1. zincblende gallium(III) arsenide, Rh dopant on a Ga site, lowest-energy structure taken separately for each charge: DD-r²SCAN relaxation volume (charge state +1, electron reservoir at the VBM) -2.3 Å^3, relaxation volume ΔV_rel of the +1 charge state, Fermi energy at the conduction band edge 15.9 Å^3, minimum dE_f/dε over defect orientations for biaxial tensile strain in the (001) plane, q = +1, EF at the VBM -22 meV/%, maximum dE_f/dε over defect orientations for biaxial tensile strain in the (001) plane, q = +1, EF at the VBM 30 meV/%, strain derivative of the defect formation energy for uniaxial stress along [110] (tensile strain positive), charge state +1, EF at the VBM, minimum over defect orientations -46 meV/%, strain coefficient of the formation energy (tension positive) for uniaxial loading along [110] with free lateral relaxation, most positive over orientations, charge +1, Fermi level at EV 25 meV/%
2. the gas-phase dissociative electron attachment e⁻ + Ti(SiMe3)(OMe)3 → Ti(OMe)3⁻ + SiMe3: r²SCAN-D4//ωB97X-D3(BJ) (remark: not checked against measurements) 0 K thermochemical limit for the reaction 2.05 eV
3. (101) surface of α-cristobalite SiO2 with 4.9 Q³ silanols/nm², band of the O-H stretch of weakly hydrogen-bonded OH bonded to Si (2 modes per cell) at the reacting site before the step O-Ru(C5H5)* + HCOOH → O-Ru(O2CH)* + CpH (earlier: RuCp2 binds at O-H and loses Cp as CpH), 1.6 nm² supercell: r²SCAN+rVV10 (remark: not checked against measurements) IR band intensity per simulation cell (electric field along the surface normal) 17 km/mol
4. amorphous gallium zinc oxide with an atomic Ga:Zn ratio of 5:1, O atom (bonded to 4 Ga; 2.93 Å from the defect) at an O vacancy (charge 0; the missing O was bonded to 3 Ga; nearest metals Ga at 1.2 Å, Ga at 1.7 Å, Ga at 2.6 Å, Ga at 3.1 Å and Ga at 3.1 Å): r²SCAN (remark: not checked against measurements; a learned potential made the glass; includes a lasting rearrangement of the glass; with the core hole its sign may differ) initial-state oxygen 1s core-electron binding energy minus its mean value in the film without defects 0.72 eV, initial-state ΔBE(O 1s) vs. the same atom without the defect -0.19 eV
5. Ru (ruthenium metal) (P6_3/mmc), substitutional Cu-S pair (both on Ru sites), 96-site supercell, r = 4.81 Å, lattice-site spacing 4.27 Å, no neighbours of the host in common: RPBE on rescaled r²SCAN geometries (remark: the same calculation in r2SCAN missed its lab check on indium's pairs in Cu and Ag) binding energy Eb (positive values indicate an attractive interaction) 0.037 eV
6. clean W(110), I atom (in I3Ti; bonded to Ti, and to W of the surface) of reacted TiI4 (split into I3Ti (on W) and I (on W)), coverage = 0.88/nm2: r²SCAN ΔSCF on r²SCAN+rVV10 geometries (remark: not checked against measurements; other products may be lower) core-level I 3d5/2 binding-energy shift (relative to I bonded to Ti in gaseous titanium tetraiodide, after adding the adsorbate-free surface's work function) -1.44 eV, initial-state part of the I 3d5/2 shift (relative to I bonded to Ti in gaseous titanium tetraiodide, after adding the adsorbate-free surface's work function) 0.64 eV, final-state (screening) part of the I 3d5/2 shift (relative to I bonded to Ti in gaseous titanium tetraiodide, after adding the adsorbate-free surface's work function) -2.08 eV
7. hydrogenated a-SiC containing 42 atom % H (Si40C44H60 supercell), reaction Si-Si + CH3OH → Si-OCH3 + H-Si of one molecule with one Si-Si bond, transition state, at a typical 2.47 Å Si–Si bond, attacked Si bonded to 3 C and 1 Si, leaving Si to 3 C and 1 Si at 101°, 110° and 119° to the bond: r²SCAN+rVV10 (remark: the glass is a bond-switching model) net charge on the attacked Si by Bader partitioning 2.54 e, QTAIM charge of the leaving Si atom 1.68 e, net Bader charge on the reacting molecule's O -1.26 e, net atomic charge of the transferred H from Bader analysis 0.47 e
8. AlN(10-10) passivated with one NH2 group on every outermost Al and one H atom on every outermost N, band of the wag of NH2 bonded to Al (mixed with the bend of NH bonded to Al and Mo; the lower in wavenumber of 2 such; one mode per cell) at the reacting site after the step N-H* + MoO2Cl2 → N-MoO2Cl* + HCl, 0.9 nm² supercell: r²SCAN+rVV10 (remark: the product may have lower forms; less sure, as it couples to atoms that were held) ω_harm 591 cm^-1